Simulation summary

When C on O's site next to Ge on Zr's site in monoclinic ZrO2 (P21/c) (charge -1, spin 1/2, on the O site with 4 Zr at a mean 2.21 Å, about C1 symmetry, nucleus: Zr with 6 O at 2.05 to 2.30 Å and 1 C at 2.37 Å, 2.37 Å from the atom with the most spin) is calculated with DD-PBE0 on HSE06 geometries (remark: this charge is never the stable one), the ⁹¹Zr quadrupole coupling constant C_Q is -30.4 MHz and the net unpaired spin inside the atomic Voronoi polyhedron is 0.064 electrons.